Calculated properties

Formula	Symmetry	Case	Functional	Result
Li4BiS2Br3	R-3m	-	r2SCAN+D4	E_f -1.4 eV atom⁻¹
CrTlF3	C2221	-	r2SCAN+U	theoretical density 6.38 g/cm^3; E_hull (compound itself excluded from the hull) 69 meV/atom
Mn2TaB4	Immm	-	GGA-PBE	E_f -0.6 eV atom⁻¹
V6PdPt	Pm-3	-	r2SCAN meta-GGA	E_f -0.3 eV atom⁻¹
BaSrCd4	Imm2	-	r2SCAN meta-GGA	net spin moment 0.0 μB/atom
MoNaF4	P21/c	-	r2SCAN meta-GGA	E_f -2.8 eV atom⁻¹
Mn3P4	C2/m	-	r2SCAN meta-GGA	E_f -0.4 eV atom⁻¹
La4Co2Fe2O11	Pm	-	r2SCAN meta-GGA	theoretical density 6.62 g/cm^3; E_hull (compound itself excluded from the hull) 77 meV/atom; cohesive energy of the solid 6.08 eV atom⁻¹
Mn3Na4O8	F222	-	r2SCAN+U	average volume per atom 10 A^3/atom
LaThAl2	Pmmn	-	r2SCAN meta-GGA	average volume per atom 28 A^3/atom
Ga2OsTa	Cmcm	-	r2SCAN meta-GGA	average volume per atom 16 A^3/atom
CoVP	Pnma	no spin	GGA-PBE	theoretical density 6.82 g/cm^3; cohesive energy of the solid 5.47 eV atom⁻¹; total DOS at the Fermi energy 0.98 per eV per atom